| crystal | system | theory | remark | solute binding energy at the most stable site relative to a substitutional site in bulk CuAl2, negative if bound [eV] |
|---|---|---|---|---|
| Ge substitutional for Cu at the θ-CuAl2 (211) twin boundary | 0.74 nm² per solute atom | RPBE | not checked against measurements | -0.18 |
| Mn substituting for Cu at the coincidence interface of Al-terminated θ-CuAl2(001) with Ti(0001) | one impurity atom per 1.08 nm², near-coincidence match of 3:15 surface cells, in-plane rotation 15°, misfit accommodated by straining the titanium 0.1% and -3.6% | RPBE | not checked against measurements; an idealized interface, with no sites tried inside the Ti; the partner has distorted; the interface was relaxed in a higher electronic state | -0.05 |